First-principles data

Within transition-state theory on HSE06-D3(BJ)//r2SCAN+rVV10, CF3COOH adsorbed on amorphous SiO2 with 4.1 OH per nm² (1.45 nm² cell, gas at 10 Pa) (remark: not checked against measurements; one patch of a glass that a learned potential made; the slab has a lower form) is found to have a log10 of the equilibrium fractional coverage by the intact molecule, ignoring reactions (250 °C) of -5.1.
Mo(C6H6)2 adsorbed on a full inhibitor layer of aniline (bound by aniline → C6H6N* + ½ H2; 2.6 per nm²), less one molecule per cell, on bare (110) face of molybdenum (1.54 nm² cell, gas at 10 Pa) was studied in transition-state theory on rev-vdW-DF2//r2SCAN+rVV10 (remark: not checked against measurements; a structure isn't fully relaxed; with estimated vibrations), where its log10 of the equilibrium fractional coverage by the intact molecule, ignoring reactions (250 °C) equals -0.1.
Tetrakis(tert-butoxo)hafnium adsorbed on a full inhibitor layer of acetylacetone (enol) (bound by Hacac + OH* → C5H7O2* + H2O; 3.3 per nm²), less one molecule per cell, on amorphous HfO₂ with 6.7 OH/nm² (1.19 nm² cell, gas at 10 Pa) was studied in transition-state theory on HSE06-D3(BJ)//r2SCAN+rVV10 (remark: not checked against measurements; crowded by its periodic images; one patch of a glass that a learned potential made; with estimated vibrations), where its log10 of the equilibrium fractional coverage by the intact molecule, ignoring reactions (250 °C) equals -8.6.
3-hexyne adsorbed on Cu2O(100) with 5.6 bridging OH per nm² (a model of copper's native oxide) (1.43 nm² cell, gas at 10 Pa) was studied in transition-state theory on optB88-vdW//r2SCAN+rVV10 (remark: not checked against measurements), where its log10 of the equilibrium fractional coverage by the intact molecule, ignoring reactions (250 °C) equals -5.5.
Within transition-state theory on rev-vdW-DF2//r2SCAN+rVV10, butylamine adsorbed on bare Ru(0001) (1.01 nm² cell, gas at 10 Pa) (remark: this method missed its lab check on desorption) is found to have a log10 of the equilibrium fractional coverage by the intact molecule, ignoring reactions (250 °C) of 0.0.
Within transition-state theory on rev-vdW-DF2//r2SCAN+rVV10, tetrakis(dimethylamido)zirconium adsorbed on a full inhibitor layer of acetic acid (bound by AcOH → C2H3O2* + ½ H2; 6.7 per nm²) on bare (111) face of copper (1.48 nm² cell, gas at 10 Pa) (remark: not checked against measurements; with estimated vibrations) is found to have a log10 of the equilibrium fractional coverage by the intact molecule, ignoring reactions (250 °C) of -11.3.
Within transition-state theory on HSE06-D3(BJ)//r2SCAN+rVV10, tetrakis(dimethylamido)hafnium adsorbed on a full inhibitor layer of (dimethylamino)trimethylsilane (bound by SiMe3(NMe2) + H* → SiC3H9* + C2H7N; 2.7 per nm²), less one molecule per cell, on amorphous Al₂O₃ with 7.2 OH/nm² (1.11 nm² cell, gas at 10 Pa) (remark: not checked against measurements; one patch of a glass that a learned potential made; the slab has a lower form; with estimated vibrations) is found to have a log10 of the equilibrium fractional coverage by the intact molecule, ignoring reactions (250 °C) of -5.1.
HfCl4 adsorbed on a full inhibitor layer of ethanol (bound by EtOH + OH* → C2H5O* + H2O; 4.5 per nm²), less one molecule per cell, on hydroxylated m-ZrO₂(-111) surface (4.5 bridging OH/nm²) (1.33 nm² cell, gas at 10 Pa) was studied in transition-state theory on r2SCAN+rVV10 (remark: not checked against measurements; with estimated vibrations), where its log10 of the equilibrium fractional coverage by the intact molecule, ignoring reactions (250 °C) equals 0.0.
Within transition-state theory on optB88-vdW//r2SCAN+rVV10, Mo(C6H6)2 adsorbed on a full inhibitor layer of acetic acid (bound by AcOH → C2H3O2* + ½ H2; 5.6 per nm²), less one molecule per cell, on TiN(100) (clean surface) (1.78 nm² cell, gas at 10 Pa) (remark: not checked against measurements; a structure isn't fully relaxed; with estimated vibrations) is found to have a log10 of the equilibrium fractional coverage by the intact molecule, ignoring reactions (250 °C) of -1.8.
H2O adsorbed on a full inhibitor layer of acetylacetone (enol) (bound by Hacac + OH* → C5H7O2* + H2O; 2.0 per nm²) on amorphous TiO₂ with 4.1 OH/nm² (1.46 nm² cell, gas at 10 Pa) was studied in transition-state theory on rev-vdW-DF2//r2SCAN+rVV10 (remark: r2SCAN+rVV10 missed its lab check on layers' densities and losses; one patch of a glass that a learned potential made), where its log10 of the equilibrium fractional coverage by the intact molecule, ignoring reactions (250 °C) equals -5.8.
Within transition-state theory on rev-vdW-DF2//r2SCAN+rVV10, Mo(CO)6 adsorbed on a full inhibitor layer of benzotriazole (bound by benzotriazole → C6H5N3*; 2.0 per nm²) on bare (110) face of tungsten (1.48 nm² cell, gas at 10 Pa) (remark: not checked against measurements; with estimated vibrations) is found to have a log10 of the equilibrium fractional coverage by the intact molecule, ignoring reactions (250 °C) of -10.9.
Within transition-state theory on rev-vdW-DF2//r2SCAN+rVV10, trimethoxy(propyl)silane adsorbed on a-Si₃N₄ with 4.3 NH₂/nm² and 4.3 NH/nm² (1.16 nm² cell, gas at 10 Pa) (remark: not checked against measurements; one patch of a glass that a learned potential made; the slab has a lower form) is found to have a log10 of the equilibrium fractional coverage by the intact molecule, ignoring reactions (250 °C) of -8.6.
H2O adsorbed on a full inhibitor layer of (dimethylamino)trimethylsilane (bound by SiMe3(NMe2) + H* → SiC3H9* + C2H7N; 3.9 per nm²) on amorphous Ta₂O₅ with 4.7 OH/nm² (1.27 nm² cell, gas at 10 Pa) was studied in transition-state theory on r2SCAN+rVV10 (remark: this method missed its lab check on layers' densities and losses; one patch of a glass that a learned potential made; the slab has a lower form), where its log10 of the equilibrium fractional coverage by the intact molecule, ignoring reactions (250 °C) equals -5.2.
Bis(2,4-dimethylpentadienyl)ruthenium adsorbed on bare cubic TaN(100), distorted (1.54 nm² cell, gas at 10 Pa) was studied in transition-state theory on optB88-vdW//r2SCAN+rVV10 (remark: not checked against measurements; includes a rearrangement of the surface; its electronic state is in doubt; the adsorbed molecule has a nearly broken bond; the ideal slab's distortion is peculiar to this cell), where its log10 of the equilibrium fractional coverage by the intact molecule, ignoring reactions (250 °C) equals 0.0.
Butanethiol adsorbed on amorphous InGaZnO₄ with 6.9 OH/nm² (1.16 nm² cell, gas at 10 Pa) was studied in transition-state theory on r2SCAN+rVV10 (remark: not checked against measurements; one patch of a glass that a learned potential made; the slab has a lower form), where its log10 of the equilibrium fractional coverage by the intact molecule, ignoring reactions (250 °C) equals -5.0.
Within transition-state theory on rev-vdW-DF2//r2SCAN+rVV10, tricarbonyl(trimethylenemethane)ruthenium adsorbed on a full inhibitor layer of bis(dimethylamino)dimethylsilane (bound by SiMe2(NMe2)2 + H* → SiC4H12N* + C2H7N; 1.9 per nm²) on disordered RuO2 layer on Ru(0001), with 3.8 OH per nm² (a model of ruthenium's native oxide) (1.57 nm² cell, gas at 10 Pa) (remark: not checked against measurements; its electronic state is in doubt; one patch of a glass that a learned potential made; with estimated vibrations) is found to have a log10 of the equilibrium fractional coverage by the intact molecule, ignoring reactions (250 °C) of -10.0.